According to r2SCAN, an added Co atom in a-Y2O3 (defect charge +3, EF at mid-gap, mean over cells (lowest-energy site in each)) (remark: not checked against measurements; a learned potential made the glass; the glass settled further in some cells) has a solution energy relative to bulk Co of 2.04 eV and a solution energy relative to an isolated Co atom of -2.58 eV.